First-principles data

SrCN2 (R-3m) | DFT-LDA | volume 9.7 Å³ per atom
InGaS2, atomically thin sheet, ΔL/L_0 = +3% along the in-plane direction orthogonal to a shortest lattice vector, other dimensions clamped | DFT (PBEsol) | mean distance to the nearest neighbour 2.438 Å | height between the outermost atoms 4.854 Å | shortest distance from S to its first shell of neighbours 2.381 Å | longest distance from S to its first shell of neighbours 2.503 Å
GaAlN2 (R-3m) | DFT (PBEsol) | static permittivity 30.1
MnS (P4/nmm), under 2 GPa | DFT (PBE) | density of states within about 0.2 eV of the Fermi level 0.619 states/eV per atom | mean Fermi velocity 2.692 10⁵ m/s | spin polarisation near the Fermi level -18.04 % | largest spin moment on one atom 1.346 μB | enthalpy relative to the NiAs type structure -27.71 meV/atom [observed: MnS (α, Fm-3m) at ambient pressure: ordered moment = 5 μB (for Mn, 4.2 K)]
TaVO4 (Cmmm), cell parameters taken from TaNbO4 | r2SCAN+rVV10 | density of states within about 0.2 eV of the Fermi level 0.279 states/eV per atom | spin polarisation near the Fermi level 90.37 % | largest spin moment on one atom 1.815 μB
NaSn3 (Pm-3m) | DFT (PBEsol) | density 6.150 g/cm³ | mean distance to the nearest neighbour 3.308 Å | lattice constant a 4.678 Å | mean distance from the Sn site to its 12 nearest neighbours 3.308 Å
Cs2SnI6 (Fm-3m), +2% uniaxial strain along [111], other dimensions held | DFT (PBE) | energy relative to the unstrained cell 0.673 meV/atom | uniaxial stress, positive in tension 0.226 GPa
TlSe-type TlInTe2, biaxially strained by +2% in the (110) plane, cell otherwise fixed | CHGNet 0.3.0 (machine-learned potential) | energy relative to the unstrained cell 1.733 meV/atom | mean in-plane stress, positive in tension 0.381 GPa
B3 ZnO, -0.8% [111] uniaxial strain | HSE06@PBE | calculated smallest direct gap 2.350 eV [observed: unstrained ZnO (zinc blende, F-43m): band gap = 3.27 eV]
Sn2PtS6 (P-3m1) | PBE+D3(BJ) | lattice constant a 3.632 Å | lattice constant c 16.38 Å | density 5.546 g/cm³ | mean distance to the nearest neighbour 2.517 Å
Al3In (Pm-3m), -1.5% (111) biaxial strain | DFT (PBE) | calculated band gap 0.00 eV
Nb2AsP (Pc), -1.5% [100] uniaxial strain | DFT (PBEsol) | energy relative to the unstrained cell 4.589 meV/atom | uniaxial stress, positive in tension -5.779 GPa
Ta2O5 (Pmm2) | r2SCAN meta-GGA (remark: doubtful: it includes the strain energy of another functional's geometry) | energy of formation -3.07 eV per atom [observed: Ta2O5 (β): formation enthalpy = -489 kcal/mol (powder, 298.15 K, combustion bomb calorimetry)]
La2YAl3O9 (P4/mmm), +1.5% (001) biaxial strain | LAK | mean electron mass 0.54 electron masses
BiSe2 (Pa-3) | PBE+D3(BJ) | volume 28.5 Å³ per atom
GaScAl2O6 (R3), -2.25% (0001) biaxial strain | GW (G0W0 from PBE) | calculated smallest direct gap 7.348 eV
Ti2IrPtSi4 (Pm), +3% (100) biaxial strain | DFT-LDA | volume 14.3 Å³ per atom
InBSb2 (R3m) | DFT (PBEsol) | volume 25.6 Å³ per atom
NbSn3S8 (Pm) | r2SCAN meta-GGA | calculated band gap 0.00 eV
WGeSi2O8 (Pmmm) | r2SCAN meta-GGA | energy of formation -2.26 eV per atom
4H-SiC (P63mc), starting from P63mc structure 1 | DFT (PBEsol) | energy relative to the P3m1 structure -534.7 meV/atom
FeBr2, atomically thin sheet | MS2 | energy of formation -0.58 eV per atom
Mo4S7Se (Pm) | HSE06@PBE | calculated band gap 1.22 eV
Ba2RuNbO6 (P4/mmm), under 7.5 GPa | r2SCAN meta-GGA | lattice constant a 4.022 Å | lattice constant c 7.962 Å | density 7.280 g/cm³ | mean distance to the nearest neighbour 2.137 Å | mean distance from the Ru site to its 6 nearest neighbours 2.019 Å
CrNbC2 (P4/mmm) | DFT (PBEsol) | volume 9.9 Å³ per atom
K2SnO3 (Pnma) | PBE0@PBE | calculated smallest direct gap 4.731 eV
Ge2ZrTiO6 (I4mm), at 10 GPa | DFT (PBEsol) | change in volume -9.602 %
MgCu3 (Cmmm) | DFT (PBE) | volume 13.6 Å³ per atom
C2Ge5Si5 (P3m1) | revTPSS | calculated band gap 0.00 eV
Sr3ZrTi2O9 (P4/mmm), -1.5% (001) biaxial strain | rigid-ion Morse (force field) | energy relative to the unstrained cell 6.500 meV/atom | mean in-plane stress, positive in tension -5.538 GPa
Mg3S2Se (P3m1) | MACE-MPA-0+D3(BJ) (machine-learned potential) | energy of formation -1.40 eV per atom
WSiC2 (I-42d), -1% (001) biaxial strain | MACE-MPA-0 (machine-learned potential) | volume 11.6 Å³ per atom